{"formula": "the gas-phase dissociation B(SH)⁺ → B⁺ + SH", "xc": "ωB97M-V//ωB97X-D3(BJ)", "remark": "not checked against measurements", "energy change on dissociation at 0 K [eV]": 3.27}
{"formula": "dissociation of gaseous SnF(NH2)2⁻ into SnF(NH2) and NH2⁻", "xc": "ωB97M-V//ωB97X-D3(BJ)", "remark": "not checked against measurements", "energy change on dissociation at 0 K [eV]": 3.03}
{"formula": "gas-phase dissociation CF3CF2CH3⁻ (much stretched) → CH3CF2CF2 + F⁻", "case": "parent molecule: 1,1,1,2,2-pentafluoropropane", "xc": "ωB97M-V//ωB97X-D3(BJ)", "remark": "not checked against measurements; the ion is at best metastable", "energy change on dissociation at 0 K [eV]": 1.17}
{"formula": "dissociation of gaseous RhF(NH2)⁻ into RhF and NH2⁻", "xc": "ωB97M-V//ωB97X-D3(BJ)", "remark": "not checked against measurements", "energy change on dissociation at 0 K [eV]": 3.98}
{"formula": "the gas-phase dissociation CFClBr⁺ → CFCl + Br⁺", "xc": "ωB97M-V//ωB97X-D3(BJ)", "remark": "not checked against measurements", "energy change on dissociation at 0 K [eV]": 5.44}
{"formula": "gas-phase dissociation Al(Me-amd)⁻ → Al⁻ + Me-amd", "case": "Me-amd: N,N'-dimethylacetamidinato", "xc": "ωB97M-V//ωB97X-D3(BJ)", "remark": "not checked against measurements; the ion is at best metastable; a dipole-bound anion wouldn't show in this basis", "energy change on dissociation at 0 K [eV]": 3.63}
{"formula": "gas-phase dissociation AlH3(NMe3)⁺ → AlH2(NMe3) + H⁺", "xc": "ωB97M-V//ωB97X-D3(BJ)", "remark": "not checked against measurements", "energy change on dissociation at 0 K [eV]": 8.69}
{"formula": "gas-phase dissociation GaMe2I⁺ → GaMe2⁺ + I", "xc": "ωB97M-V//ωB97X-D3(BJ)", "remark": "not checked against measurements", "energy change on dissociation at 0 K [eV]": 0.55}
{"formula": "unimolecular decomposition of the free AuI2 cation to I + AuI⁺", "xc": "ωB97M-V//ωB97X-D3(BJ)", "remark": "not checked against measurements; a ground state's spin is unsure", "energy change on dissociation at 0 K [eV]": 1.93}
{"formula": "H⁺ loss from the rearranged gas-phase NSi2H6⁺ ion to give SiH3NSiH2", "case": "parent molecule: disilylaminyl radical", "xc": "ωB97M-V//ωB97X-D3(BJ)", "remark": "not checked against measurements", "energy change on dissociation at 0 K [eV]": 9.43}
{"formula": "gas-phase dissociation SiF3(acac)⁻ → SiF3 + acac⁻", "case": "acac: acetylacetonato", "xc": "ωB97M-V//ωB97X-D3(BJ)", "remark": "not checked against measurements", "energy change on dissociation at 0 K [eV]": 3.29}
{"formula": "formation of the H⁺ fragment ion from gaseous GaH2⁺ by neutral loss of GaH", "xc": "ωB97M-V//ωB97X-D3(BJ)", "remark": "not checked against measurements", "energy change on dissociation at 0 K [eV]": 8.11}
{"formula": "gas-phase dissociation NsBu2⁺ (rearranged) → CH3CH2CHNCH(CH3)CH2CH3 + CH3⁺", "case": "parent molecule: di-sec-butylaminyl radical", "xc": "ωB97M-V//ωB97X-D3(BJ)", "remark": "not checked against measurements", "energy change on dissociation at 0 K [eV]": 6.06}
{"formula": "the gas-phase dissociation Si(CH2Ph)Cl3⁻ → Si(CH2Ph)Cl2 + Cl⁻", "xc": "ωB97M-V//ωB97X-D3(BJ)", "remark": "not checked against measurements", "energy change on dissociation at 0 K [eV]": 1.68}
{"formula": "gas-phase dissociation SnMeCl2⁺ → SnMeCl + Cl⁺", "xc": "ωB97M-V//ωB97X-D3(BJ)", "remark": "not checked against measurements", "energy change on dissociation at 0 K [eV]": 7.71}
{"formula": "the gas-phase dissociation InMe2(nPr)⁻ → InMe2⁻ + nPr", "xc": "ωB97M-V//ωB97X-D3(BJ)", "remark": "not checked against measurements", "energy change on dissociation at 0 K [eV]": 1.56}
{"formula": "the gas-phase dissociation Co(acac)2⁻ → Co(acac) + acac⁻", "case": "acac: acetylacetonato", "xc": "ωB97M-V//ωB97X-D3(BJ)", "remark": "not checked against measurements; the double hybrid and the other functionals disagree; a ground state's spin is unsure", "energy change on dissociation at 0 K [eV]": 1.90}
{"formula": "gas-phase dissociation SiH2(thf)⁻ (in loosely held pieces) → SiH2⁻ + THF", "case": "thf: tetrahydrofuran", "xc": "ωB97M-V//ωB97X-D3(BJ)", "remark": "not checked against measurements", "energy change on dissociation at 0 K [eV]": 0.29}
{"formula": "dissociation of Co(CO)2(NO)(NH3)⁺ into Co(CO)2(NH3) and NO⁺ in the gas phase", "xc": "ωB97M-V//ωB97X-D3(BJ)", "remark": "not checked against measurements; far from the other functionals; spin-contaminated", "energy change on dissociation at 0 K [eV]": 4.51}
{"formula": "the gas-phase dissociation SiMe(OMe)⁺ → SiMe⁺ + OCH3", "xc": "ωB97M-V//ωB97X-D3(BJ)", "remark": "not checked against measurements", "energy change on dissociation at 0 K [eV]": 3.60}
{"formula": "gas-phase dissociation Mo(vinyl)F5⁺ (rearranged) → MoF5⁺ + C2H3", "xc": "ωB97M-V//ωB97X-D3(BJ)", "remark": "not checked against measurements", "energy change on dissociation at 0 K [eV]": 3.35}
{"formula": "gas-phase dissociation TaF5(NHMe2)⁻ → TaF5⁻ + HNMe2", "xc": "ωB97M-V//ωB97X-D3(BJ)", "remark": "not checked against measurements", "energy change on dissociation at 0 K [eV]": 0.82}
{"formula": "gas-phase dissociation EtSH⁻ (in loosely held pieces) → CH3CHSH + H⁻", "case": "parent molecule: ethanethiol", "xc": "ωB97M-V//ωB97X-D3(BJ)", "remark": "not checked against measurements; the ion is at best metastable", "energy change on dissociation at 0 K [eV]": 2.50}
{"formula": "dissociation of gaseous AlCl(SH)⁻ into AlCl and SH⁻", "xc": "ωB97M-V//ωB97X-D3(BJ)", "remark": "not checked against measurements", "energy change on dissociation at 0 K [eV]": 1.80}